crystal; symmetry; theory; long-wavelength limit of the optical refractive index n_∞; high-frequency relative permittivity; refractive index n (λ = 589 nm); long-wavelength birefringence; Δn(589 nm); ν_d
BaSn(AsO4)2; P-3; r2SCAN shifted to the HSE06 gap; 1.75; 3.08; 1.78; 0.014; 0.015; 48